Computed values

* Al2YBiO6 in Cm: HSE (remark: doubtful: the cell and its end members may not have kept one structure) AlBiO<sub>3</sub>–AlYO<sub>3</sub> mixing energy (C2/m endmembers as reference) 41.63 meV per atom
* Rb2TiBr6 in Fm-3m: vdW-DF calculated energy band gap 1.40 eV
* trigonal Mg<sub>6</sub>Pt<sub>2</sub>Ag in P-3m1, (10-11) facet, 7.2 Å thin film: r²SCAN calculated energy band gap 0.00 eV
* monoclinic CdHgSSe in Cm, As incorporated on the S sublattice (site 1 of 4), 1 of 8 replaced: r²SCAN unit cell dimension a 28.13 Å, unit-cell parameter b 4.283 Å, c 7.341 Å, mean distance between the dopant and its 4 nearest neighbours 2.578 Å, volume change per atom 0.570 %
* trigonal HgTe in P3<sub>2</sub>21: optB86b-vdW calculated largest energy gap near the Fermi level 0.401 eV, calculated energy gap between occupied and unoccupied states 0.401 eV [measured: HgTe (phase not stated): band gap = 0.0 eV (zero-gap material)]
* rhombohedral MgTi<sub>3</sub>O<sub>6</sub> in R-3, (11-20) facet, 5.2 Å thin film: HISS ionization potential (IP) 5.32 eV
* monoclinic Na<sub>6</sub>CdGe<sub>2</sub> in C2/m, Sb incorporated on the Cd sublattice, 1 of 4 replaced: r²SCAN electronic DOS in a window of about ±0.4 eV centered on the Fermi energy 0.258 states/eV per atom
* cubic La<sub>3</sub>AlO in Pm-3m: OFR2 electronic DOS in a window of about ±0.4 eV centered on the Fermi energy 0.705 states/eV per atom
* monoclinic RuO<sub>2</sub> in C2/m, (100) facet, 13.8 Å thin film: SevenNet-0 (machine-learned potential) specific surface energy 1.01 J m-2
* Sr2ZrGeO6 in Fm-3m, Bi substituting for Ge, 1 in 4: r²SCAN (remark: doubtful: the cell's symmetry or starting geometry may have kept it from a lower structure) net spin magnetic moment per cell 0.407 Bohr magnetons, maximum site-projected spin moment 0.083 Bohr magnetons
* monoclinic InAl<sub>3</sub>P<sub>4</sub> in Cm, (010) facet, 9.8 Å thin film: HISS (remark: doubtful: it includes the strain energy of another functional's geometry) specific surface energy 0.88 J m-2
* hexagonal Sr<sub>6</sub>RhGa<sub>2</sub> in P-62m, (10-10) facet, 22.9 Å thin film: r²SCAN mean nearest-neighbour (NN) spacing 3.227 Å, height difference between the highest and lowest nuclei in the film 22.97 Å, minimum interatomic distance 2.989 Å
* In2Ga3P4As in Imm2: GGA-PBEsol m<sub>h</sub>* (harmonic average over directions) 0.151 mₑ
* monoclinic Al<sub>2</sub>TaNbO<sub>8</sub> in Cm, neutral missing O atom (site 6 of 8), supercell size: 36 atoms: r²SCAN net spin magnetic moment per cell 2 Bohr magnetons, maximum site-projected spin moment 0.514 Bohr magnetons
* monoclinic InAlS<sub>3</sub> in C2/m, 2D form, 1-layer-thick film: HSE06+D3 cleavage energy 0.20 J m-2
* tetragonal Sr<sub>2</sub>Rh<sub>3</sub>PdGe<sub>4</sub> in P-4m2, neutral missing Rh atom (5-fold site), pure-element reservoirs, 30-atom supercell: PET-OMAD-S (machine-learned potential) formation enthalpy 1.54 eV
* Y2Ge5 in Pmmn, (100) surface, 5.8 Å film: r²SCAN specific surface energy 1.11 J m-2
* orthorhombic In<sub>4</sub>P<sub>2</sub>AsSb in Amm2, Se incorporated on the As sublattice (site 2 of 2), 1 of 4 replaced: r²SCAN unit cell dimension a 4.354 Å, unit-cell parameter b 8.677 Å, c 24.53 Å, mean distance between the dopant and its 4 nearest neighbours 2.757 Å, volume change per atom 1.262 %
* tetragonal NbCo<sub>2</sub>Al<sub>3</sub> in P4/mmm, neutral Nb-on-Al antisite defect (8-fold site), pure-element reservoirs, 24-atom supercell: GGA-PBEsol formation enthalpy 0.87 eV
* monoclinic Co<sub>2</sub>PdPtNi<sub>5</sub> in Cm: PBEsol+SOC electronic DOS in a window of about ±0.4 eV centered on the Fermi energy 1.343 states/eV per atom, maximum site-projected spin moment 1.828 Bohr magnetons, largest single-atom μ<sub>orb</sub> (magnitude) 0.098 Bohr magnetons
* ZrCoGe in Pnma, (001) surface, 10.7 Å film: r²SCAN workfunction 3.40 eV
* PtAl3InGa in I212121: r²SCAN mean bond length at the In site for 10-fold coordination 2.918 Å
* hexagonal Sc<sub>3</sub>NiGa<sub>3</sub>Ge<sub>2</sub> in P-62m, (10-10) facet, 11.4 Å thin film: HSE electronic DOS in a window of about ±0.2 eV centered on the Fermi energy 0.190 states/eV per atom
* orthorhombic La<sub>2</sub>Ir<sub>4</sub>RhGe<sub>3</sub> in C222, Fe incorporated on the Ir sublattice (site 1 of 3), 1 of 12 replaced: r2SCAN-L electronic DOS in a window of about ±0.4 eV centered on the Fermi energy 0.616 states/eV per atom
* LiFeAs2O7 in C2, Si substituting for As, 1 in 6: mBEEF net spin magnetic moment per cell 14 Bohr magnetons, maximum site-projected spin moment 4.127 Bohr magnetons
* tetragonal Sc<sub>5</sub>CoAg<sub>4</sub> in P4/mmm, (110) facet, 4.6 Å thin film: MACE-MPA-0 (machine-learned potential) specific surface energy 1.01 J m-2
* monoclinic MgLu<sub>2</sub>TiO<sub>6</sub> in P2<sub>1</sub>/c: GGA-PBEsol (remark: without LO-TO splitting) highest Γ-point phonon frequency 687 1/cm
* monoclinic PtNi<sub>5</sub>GeSi<sub>5</sub> in Pm, neutral missing Ni atom (site 1 of 5), supercell size: 24 atoms: r²SCAN average outward displacement of the defect's nearest neighbors -0.062 Å, maximum change in position of a host atom 0.107 Å
* tetragonal Co<sub>3</sub>Ni in I4/mmm, (100) facet, 5.2 Å thin film: HSE (remark: doubtful: it includes the strain energy of another functional's geometry) specific surface energy 1.78 J m-2
* rhombohedral Zr<sub>3</sub>O in R-3c, Nb incorporated on the Zr sublattice, 1 of 24 replaced: rev-vdW-DF2 electronic DOS in a window of about ±0.4 eV centered on the Fermi energy 0.643 states/eV per atom
* perovskite BaSnO<sub>3</sub>, neutral native Ba interstitial, supercell size: 40 atoms: GGA-PBEsol calculated largest energy gap near the Fermi level 0.890 eV, calculated energy gap between occupied and unoccupied states 0.000 eV [measured: undoped BaSnO3 (cubic perovskite, Pm-3m): band gap = 2.99 eV (single crystal, 297 K, indirect, optical transmission)]
* hexagonal WNi<sub>2</sub> in P6/mmm: PBEsol+SOC electronic DOS in a window of about ±0.2 eV centered on the Fermi energy 0.768 states/eV per atom